Computed values

Calculations on the (110) surface of Cs2YAgF6 [Fm-3m, No. 225] (6.6 Å film) with DFT (r2SCAN) yield a mean nearest-neighbor separation of 2.337 Å, a vertical distance between the film's topmost and bottommost nuclei of 5.665 Å and a shortest interatomic distance of 2.094 Å.
With DFT-PBE, we obtain for the (101) surface of L10 NiPt [P4/mmm, No. 123] (13.0 Å film) a mean nearest-neighbor separation of 2.624 Å, a vertical distance between the film's topmost and bottommost nuclei of 10.86 Å and a shortest interatomic distance of 2.612 Å.
With DFT-PBEsol, we obtain for the (10-10) surface of Au3CuSn4 [P-3m1, No. 164] (3.7 Å film) a mean nearest-neighbor separation of 2.673 Å, a vertical distance between the film's topmost and bottommost nuclei of 2.068 Å and a shortest interatomic distance of 2.608 Å.
Calculations on the (001) surface of B1 LaSb (6.5 Å film) with DFT-PBE yield a mean nearest-neighbor separation of 3.208 Å, a vertical distance between the film's topmost and bottommost nuclei of 3.381 Å and a shortest interatomic distance of 3.208 Å.
Calculations on a 2D sheet of WSeTe [P63mc, No. 186] (4 layers) with PBE+D3(BJ) yield a mean nearest-neighbor separation of 2.604 Å, a thickness excluding van der Waals radii of 23.44 Å and an average spacing between adjacent layers of 6.641 Å.
Calculations on the (11-20) surface of MgZnSe2 [R3m, No. 160] (6.2 Å film) with DFT-PBE yield a mean nearest-neighbor separation of 2.462 Å, a vertical distance between the film's topmost and bottommost nuclei of 4.509 Å and a shortest interatomic distance of 2.401 Å.
Calculations on the (100) surface of YCu2 [Imma, No. 74] (8.5 Å film) with DFT-PBEsol yield a mean nearest-neighbor separation of 2.560 Å, a vertical distance between the film's topmost and bottommost nuclei of 6.258 Å and a shortest interatomic distance of 2.419 Å.
Calculations on the (100) surface of InAl2Sb3 [I-4m2, No. 119] (8.9 Å film) with DFT (r2SCAN) yield a mean nearest-neighbor separation of 2.695 Å, a vertical distance between the film's topmost and bottommost nuclei of 7.337 Å and a shortest interatomic distance of 2.644 Å.
With DFT-PBE, we obtain for the (001) surface of Ti3CN2 [Immm, No. 71] (9.1 Å film) a mean nearest-neighbor separation of 2.068 Å, a vertical distance between the film's topmost and bottommost nuclei of 7.464 Å and a shortest interatomic distance of 2.022 Å.
Calculations on the (100) surface of CaBe2Ge2-type LaNi2As2 (4.3 Å film) with DFT-PBE yield a mean nearest-neighbor separation of 2.459 Å, a vertical distance between the film's topmost and bottommost nuclei of 2.758 Å and a shortest interatomic distance of 2.353 Å.
With DFT-PBEsol, we obtain for the (110) surface of HfZrC2 [P4/mmm, No. 123] (9.3 Å film) a mean nearest-neighbor separation of 2.269 Å, a vertical distance between the film's topmost and bottommost nuclei of 6.975 Å and a shortest interatomic distance of 2.204 Å.
With DFT (r2SCAN), we obtain for the (11-20) surface of MgCdAsCl [P3m1, No. 156] (4.4 Å film) a mean nearest-neighbor separation of 2.464 Å, a vertical distance between the film's topmost and bottommost nuclei of 3.173 Å and a shortest interatomic distance of 2.463 Å.
With DFT-PBEsol, we obtain for the (11-20) surface of Cd2Zn3S3Se2 [R3m, No. 160] (8.0 Å film) a mean nearest-neighbor separation of 2.342 Å, a vertical distance between the film's topmost and bottommost nuclei of 6.617 Å and a shortest interatomic distance of 2.241 Å.
Calculations on a 2D sheet of HfTaSe4 [C2/m, No. 12] (1 layer) with PBE+D3(BJ) yield a mean nearest-neighbor separation of 2.619 Å, a thickness excluding van der Waals radii of 3.275 Å, a lattice parameter a of 3.582 Å and a length of lattice vector b of 6.223 Å.
With DFT-PBE, we obtain for the (10-10) surface of wurtzite ZnS [P63mc] (6.7 Å film) a mean nearest-neighbor separation of 2.272 Å, a vertical distance between the film's topmost and bottommost nuclei of 4.798 Å and a shortest interatomic distance of 2.232 Å.
Calculations on the (110) surface of CsCl-type HfRu (9.2 Å film) with DFT-PBE yield a mean nearest-neighbor separation of 2.732 Å, a vertical distance between the film's topmost and bottommost nuclei of 6.855 Å and a shortest interatomic distance of 2.671 Å.
Calculations on the (11-20) surface of InAlSb2 [P3m1, No. 156] (8.9 Å film) with DFT-PBEsol yield a mean nearest-neighbor separation of 2.697 Å, a vertical distance between the film's topmost and bottommost nuclei of 7.523 Å and a shortest interatomic distance of 2.641 Å.
With DFT-PBEsol, we obtain for the (111) surface of Mn3Ge [Pm-3m] (10.4 Å film) a mean nearest-neighbor separation of 2.476 Å, a vertical distance between the film's topmost and bottommost nuclei of 8.618 Å and a shortest interatomic distance of 2.451 Å.
Calculations on the (100) surface of CoPt2Ni3 [C2/m, No. 12] (12.8 Å film) with DFT-PBE yield a mean nearest-neighbor separation of 2.538 Å, a vertical distance between the film's topmost and bottommost nuclei of 10.58 Å and a shortest interatomic distance of 2.508 Å.
Calculations on the (11-20) surface of AlCo [P-6m2, No. 187] (6.8 Å film) with DFT-PBEsol yield a mean nearest-neighbor separation of 2.377 Å, a vertical distance between the film's topmost and bottommost nuclei of 5.630 Å and a shortest interatomic distance of 2.363 Å.
With DFT-PBEsol, we obtain for the (11-20) surface of WSiC2 [P3m1, No. 156] (7.7 Å film) a mean nearest-neighbor separation of 1.885 Å, a vertical distance between the film's topmost and bottommost nuclei of 6.660 Å and a shortest interatomic distance of 1.764 Å.
Calculations on the (010) surface of MgAl2 [Cmmm, No. 65] (18.9 Å film) with DFT-PBE yield a mean nearest-neighbor separation of 2.906 Å, a vertical distance between the film's topmost and bottommost nuclei of 17.12 Å and a shortest interatomic distance of 2.829 Å.
With DFT-PBEsol, we obtain for the (110) surface of Na3Li3Cl4I2 [P2/m, No. 10] (10.4 Å film) a mean nearest-neighbor separation of 2.490 Å, a vertical distance between the film's topmost and bottommost nuclei of 8.993 Å and a shortest interatomic distance of 2.277 Å.
Calculations on the (010) surface of In4AlAs2Sb3 [Cm, No. 8] (6.7 Å film) with DFT-PBEsol yield a mean nearest-neighbor separation of 2.630 Å, a vertical distance between the film's topmost and bottommost nuclei of 5.188 Å and a shortest interatomic distance of 2.432 Å.